First-principles data

[r2SCAN+SOC] monoclinic Ba1 Ge2 O7 Ti1 [C2]: r2SCAN Eg w/ SOC = 3.24 eV
[r2SCAN+SOC] rhombohedral Ca2 I1 P1 [R-3m]: r2SCAN Eg w/ SOC = 1.89 eV